Simulation summary

* MoWGeSi₃ (010) surface in Amm2, 6.8-Å-thick slab: DFT (PBEsol) surface energy σ 2.33 J m-2
* Pb3SnSeTe3 in P4/mmm, (110) surface, 16.1 Å film: DFT (PBE) (remark: doubtful) surface energy σ 0.10 J m-2
* CdHgSeTe (11-20) surface in R3m, 4.6-Å-thick slab: SCAN (remark: doubtful: it includes the strain energy of another functional's geometry) surface energy σ 0.19 J m-2
* CuAl2-type RhZr₂ (101) surface, 6.3-Å-thick slab: WC (remark: doubtful: it includes the strain energy of another functional's geometry) surface energy σ 2.07 J m-2